Calculated properties

a collision-limit estimate on CCSD(T)//PBE0-D3(BJ) gives the gas-phase reaction TeF2 → TeF + F (remark: not checked against measurements; spin-orbit coupling is treated only roughly) a log10 of an upper bound on the high-pressure rate constant in s⁻¹ at 200 °C of -22.6, a log10 of an upper bound on the high-pressure rate constant in s⁻¹ at 300 °C of -15.9 and a log10 of an upper bound on the high-pressure rate constant in s⁻¹ at 400 °C of -11.1.
a collision-limit estimate on r2SCAN-D4//PBE0-D3(BJ) gives the gas-phase reaction GaMe2F → GaMe2 + F (remark: not checked against measurements) a log10 of an upper bound on the high-pressure rate constant in s⁻¹ at 200 °C of -45.0, a log10 of an upper bound on the high-pressure rate constant in s⁻¹ at 300 °C of -34.2 and a log10 of an upper bound on the high-pressure rate constant in s⁻¹ at 400 °C of -26.6.
a collision-limit estimate on ωB97M-V//PBE0-D3(BJ) gives the gas-phase reaction PMe2Br → PMe2 + Br (remark: not checked against measurements) a log10 of an upper bound on the high-pressure rate constant in s⁻¹ at 200 °C of -15.3, a log10 of an upper bound on the high-pressure rate constant in s⁻¹ at 300 °C of -9.7 and a log10 of an upper bound on the high-pressure rate constant in s⁻¹ at 400 °C of -5.9.
a collision-limit estimate on CCSD(T)//PBE0-D3(BJ) predicts that the gas-phase reaction [SiCl2]2 → 2 SiCl2 (remark: not checked against measurements) has a log10 of an upper bound on the high-pressure rate constant in s⁻¹ at 200 °C of 7.9, a log10 of an upper bound on the high-pressure rate constant in s⁻¹ at 300 °C of 9.6 and a log10 of an upper bound on the high-pressure rate constant in s⁻¹ at 400 °C of 10.8.
a collision-limit estimate on CCSD(T)//PBE0-D3(BJ) predicts that the gas-phase reaction Li(C5Me5) → Li + C5Me5 (remark: not checked against measurements) has a log10 of an upper bound on the high-pressure rate constant in s⁻¹ at 200 °C of -16.1, a log10 of an upper bound on the high-pressure rate constant in s⁻¹ at 300 °C of -10.1 and a log10 of an upper bound on the high-pressure rate constant in s⁻¹ at 400 °C of -6.0.
a collision-limit estimate on r2SCAN-D4//PBE0-D3(BJ) predicts that the gas-phase reaction [LaCl3]2 → 2 LaCl3 (remark: not checked against measurements) has a log10 of an upper bound on the high-pressure rate constant in s⁻¹ at 200 °C of -1.2, a log10 of an upper bound on the high-pressure rate constant in s⁻¹ at 300 °C of 2.4 and a log10 of an upper bound on the high-pressure rate constant in s⁻¹ at 400 °C of 4.9.
a collision-limit estimate on r2SCAN-D4//PBE0-D3(BJ) predicts that the gas-phase reaction Ru(thd)2 → Ru(thd) + thd (thd: 2,2,6,6-tetramethyl-3,5-heptanedionato) (remark: not checked against measurements; a ground state's spin is unsure) has a log10 of an upper bound on the high-pressure rate constant in s⁻¹ at 200 °C of -30.9, a log10 of an upper bound on the high-pressure rate constant in s⁻¹ at 300 °C of -21.6 and a log10 of an upper bound on the high-pressure rate constant in s⁻¹ at 400 °C of -15.1.
a collision-limit estimate on ωB97M(2)//PBE0-D3(BJ) predicts that the gas-phase reaction Ti(NHtBu)(OMe)3 → Ti(OMe)3 + NHtBu (remark: not checked against measurements) has a log10 of an upper bound on the high-pressure rate constant in s⁻¹ at 200 °C of -14.2, a log10 of an upper bound on the high-pressure rate constant in s⁻¹ at 300 °C of -7.9 and a log10 of an upper bound on the high-pressure rate constant in s⁻¹ at 400 °C of -3.5.